crystal; space group; theory; unit-cell parameter a [Å]; b [Å]; c [Å]; density [g/cm3]; mean nearest-neighbour (NN) spacing [Å]; minimum atomic pair distance r_min [Å]
C1 Si3 Sn2; Imm2, No. 44; GGA-PBEsol; 3.725; 11.79; 5.494; 4.593; 2.205; 2.065